First-principles data

Within LAK + Boltzmann transport with a constant mean free path, Bi5Cu4S10 (C2/m) (r2SCAN structure, axes b < c < a) (remark: the same calculation in r2SCAN missed its lab check; so anisotropic that a polycrystal's value can lie far from the mean) is found to have an effective carrier density derived from the magnitude of the averaged Hall coefficient at 295 K of 0.360 ×10²² cm⁻³ and a carrier Hall mobility normalised to a mean free path of 1 nm at 295 K of 2.65 cm2/V·s.
The etch step (*N)2SiF2 + H2O(g) → (*N)SiF2(OH) + *NH (H2O breaking the Si-N back bond; once the site has reacted with 1 HF; the site also has a dative bond to *NH) on a-Si3N4 surface at coverages of 4.3 nm⁻² for NH2 and 4.3 nm⁻² for NH (at the Si that starts bonded to F at 1.64, F at 1.68, N at 1.86, N at 1.96 and N at 1.97 Å, whose 1.96 Å bond breaks, 1.16 nm² cell) was studied in rev-vdW-DF2//r2SCAN+rVV10 (remark: r2SCAN+rVV10 missed its lab check on barriers; a barrierless path may exist; a higher saddle may lie on the way; its edge-sharing tetrahedra may be unusually reactive; one patch of a glass that a learned potential made; one site of one small amorphous model; other bonds change too; the saddle covers only a later part of the step; the saddle covers only part of the step; the surface is metastable, as it has a lower form), where its backward barrier equals 1.62 eV.
the reaction Ni(CO)4* → Ni(CO)3* + CO* on Ni/Si-terminated NiSi(111) precovered with 5.2 Si per nm² (1.16 nm² cell) was studied in r2SCAN+rVV10//rev-vdW-DF2 (remark: the same calculation in rev-vdW-DF2 missed its lab check on clean surfaces' barriers; the surface itself rearranges; an adsorbed state may be short-lived; the barrier may be far too high, as the top wasn't joined to the reactant; no saddle, as the path falls straight to the products), where its energy of the highest point on the proposed path relative to the adsorbed reactant equals 0.38 eV.
The reaction H* + H* → H2(g) (recombinative desorption) at the two atoms of one dimer (Si-H and Si-H) on H-passivated Si0.5Ge0.5(001)-(2×1) strained to the Si lattice constant (−2.0%) (2.36 nm² cell) was studied in ωB97M-V//r2SCAN+rVV10 (remark: not checked against measurements; one random arrangement of the alloy), where its reaction energy to the separated products equals 2.33 eV, its reaction energy to the adsorbed products, before desorption equals 2.25 eV and its energy of desorption of the gaseous product equals 0.09 eV.